Simulation summary

solid Cr(C5H5)(allyl)(CO)2, molecular crystal, space group P21/c, 8 formula units per primitive cell, an ordered model of a disordered crystal
functional: rev-vdW-DF2
⟨Cr–C⟩: 2.117 Å
closest intermolecular O···H contact: 2.29 Å
closest intermolecular C···H contact: 2.57 Å
shortest C···C contact between neighboring molecules: 3.21 Å
closest intermolecular Cr···C contact: 4.37 Å